[GGA-PBEsol] diamond cubic silicon, interstitial Cr (Cr_{i}), in the most stable geometry along its diffusion pathway (remark: the same calculation in r2SCAN missed its lab check): isotropic elastic dipole in charge state +1 with the Fermi level at the VBM (positive for lattice expansion) = 2.9 eV
[GGA-PBEsol] B2 ruthenium aluminide, Zr replacing Ru (Zr_{Ru}) (remark: not checked against measurements): elastic dipole P, with P_ij = P δ_ij (positive for expansion of the host) = 13.9 eV